{"compound": "amorphous In-Ga-Zn oxide (In:Ga:Zn = 1:4:1)", "system": "Ga atom (bonded to 4 O; 3.58 Å from the defect) at an O vacancy (charge +2; the missing O was bonded to 2 Ga and 1 Zn; nearest metals Ga at 2.1 Å, Ga at 2.4 Å, Ga at 2.8 Å, Ga at 3.0 Å and Zn at 3.2 Å)", "method": "HSE06 on r2SCAN geometries", "remark": "such values missed their lab check; a learned potential made the glass", "C_Q(⁷¹Ga) [MHz]": 17.6}
{"compound": "freestanding graphene", "system": "one impact of a neutral 15 eV Ar atom, incident along the normal, on a line that passes 1.10 Å from C at the top and 1.11 Å from C at the top, slab at 0 K, depths below the host's highest atom, negative above it", "method": "r2SCAN molecular dynamics", "remark": "one trajectory, not a mean", "kinetic energy of the substrate at t = 1.3 fs [eV]": 0.00, "kinetic energy of the substrate at t = 9 fs [eV]": 0.00, "kinetic energy of the substrate at t = 16.9 fs [eV]": 0.15, "kinetic energy of the substrate at t = 27.2 fs [eV]": 3.00, "kinetic energy of the substrate at t = 29.7 fs [eV]": 4.29, "kinetic energy of the substrate at t = 63.5 fs [eV]": 6.89}
{"compound": "the reaction Si3H8* + Cl* → SiH3SiH2SiH2* + HCl* on Ni/Si-terminated NiSi(111) precovered with 6.9 Cl per nm²", "system": "1.16 nm² cell", "method": "harmonic transition-state theory on rev-vdW-DF2", "remark": "this method missed its lab check on clean surfaces' barriers; the surface itself rearranges", "base-10 logarithm of the per-site reverse rate constant in s⁻¹ at 300 °C and unit coverages": 4.0}
{"compound": "uncovered (111) face of rhodium", "system": "surface Rh atom (bonded to 9 Rh, and to Cl of the adsorbate; level with the adsorbate-free surface's top heavy atom; one of 4 alike) beside intact adsorbed WCl5, coverage 1.01 per nm²", "method": "r2SCAN+rVV10", "remark": "includes a rearrangement of the slab; may be in another magnetic state; at best metastable, as a reacted form is lower", "minimum bond distance r_min(Rh–Rh) [angstrom]": 2.64, "largest bonded Rh–Rh distance [angstrom]": 2.72, "rhodium–chlorine bond distance to the adsorbate [angstrom]": 2.60}